First-principles data

LAK on r2SCAN geometries predicts that W_Ga-doped α-Ga₂O₃ (R-3c) at 3.12% Ga-site occupancy (1.3×10^21 cm^-3) (periodic array of neutral dopants, at the undoped r2SCAN lattice, site symmetry 3, no spin-orbit coupling) (remark: not checked against measurements) has a mean energy of the minority-spin W d level in the conduction band (above the valence band edge) of 6.76 eV, a bottom of the minority-spin W d level in the conduction band (above the valence band edge) of 6.65 eV, a top of the minority-spin W d level in the conduction band (above the valence band edge) of 6.89 eV, a filling of the minority-spin W d level in the conduction band of 0.0 % and a share on W of the minority-spin W d level in the conduction band of 61 %.